Simulation summary

## HfAuAl2 [P4/mmm, No. 123]
DFT (r2SCAN) results
volume-normalized absorption cross section of a small nanosphere in water (400–700 nm): 14 μm²/μm³
volume-normalized absorption cross section of a small nanosphere in water (700–1350 nm): 6.9 μm²/μm³

## CaMgSe2 [Cmcm, No. 63]
r2SCAN+rVV10 results
absolute value of the nuclear quadrupole coupling constant of magnesium: 6.57 MHz
max. NQR freq. (Mg): 1.97 MHz

## K2Fe2CrSe4 [C2/m, No. 12]
DFT (r2SCAN) results
effective mass of electrons: 4.50 mₑ

## zinc chromate(VI) [Cmcm, No. 63]
DFT (r2SCAN) results
effective mass of electrons: 2.30 mₑ

## Rb2MnZrSe4 [Fddd, No. 70]
r2SCAN+rVV10 results
absolute value of the nuclear quadrupole coupling constant of manganese: 24.9 MHz
max. NQR freq. (Mn): 7.44 MHz
V_zz at the Zr nucleus: -4.13 ×10²¹ V/m²
Zr quadrupolar asymmetry parameter η_Q: 0.92
absolute value of the nuclear quadrupole coupling constant of zirconium: 17.6 MHz
max. NQR freq. (Zr): 4.70 MHz

## C19H15NO5 [P-1, No. 2]
r2SCAN+rVV10 shifted to the HSE06 gap results
principal index of refraction at λ = 589 nm with vibration direction 40° from c: 1.66
n (λ = 589 nm, E at 51° to a): 1.89
refractive index at 589 nm in a direction 42° from the b axis: 2.00

## Sc2PtSi2 [C2/m, No. 12]
DFT (r2SCAN) results
total magnetic moment per atom: 0.10 μB per atom

## Nb3V(PO4)6 [P1, No. 1]
r2SCAN+U shifted to the HSE06 gap results
refractive index extrapolated to infinite wavelength: 1.80
electronic dielectric constant: 3.24
n(589 nm): 1.86
birefringence Δn at long wavelengths: 0.017
birefringence Δn at 589 nm: 0.024
direct absorption onset at α = 1 μm⁻¹: 2.73 eV

## Mg5In3 [Cmmm, No. 65]
DFT (r2SCAN) results
heat of formation: -0.13 eV/atom

## AgNbS4 [P1, No. 1]
DFT (r2SCAN) results
effective mass of electrons: 2.20 mₑ

## C13H14Cl2N4OZn [P2/c, No. 13]
r2SCAN+rVV10 results
absolute value of the nuclear quadrupole coupling constant of oxygen: 7.58 MHz
max. NQR freq. (O): 2.04 MHz
V_zz at the Cl nucleus: 11.5 ×10²¹ V/m²
Cl quadrupolar asymmetry parameter η_Q: 0.10
absolute value of the nuclear quadrupole coupling constant of chlorine: 22.6 MHz
max. NQR freq. (Cl): 11.3 MHz

## YAuGa [C2/m]
DFT (r2SCAN) results
(ρλ)_max (worst transport axis): 24.9 ×10⁻¹⁶ Ω m²

## Mg6Ga5 [C2/m, No. 12]
DFT (r2SCAN) results
average QTAIM charge of Mg: 1.32 e
average QTAIM charge of Ga: -1.59 e

## Ba2Ag6ZnSn [R-3m, No. 166], 119Sn Mössbauer effect
DFT (r2SCAN) results
Sn isomer shift relative to CaSnO3 or SnO2: 1.76 mm/s
quadrupolar splitting for Sn: -0.13 mm/s
V_zz at the Sn nucleus: 1.62 ×10²¹ V/m²
Sn quadrupolar asymmetry parameter η_Q: 0.00

## La2RhAl3 [R-3m]
DFT (r2SCAN) results
remark: metallic, and in good metals electrons carry most of the heat
K/G: 1.91
longitudinal elastic wave velocity (v_l): 4.87 km s⁻¹
transverse speed of sound: 2.70 km s⁻¹
Debye sound velocity v_D: 3.01 km s⁻¹
Debye characteristic temperature: 326 K
minimal lattice thermal conductivity (k_min): 0.75 W/m·K

## La3YAu4 [P4/mmm, No. 123]
DFT (r2SCAN) results
average volume per atom: 25.8 Å³/atom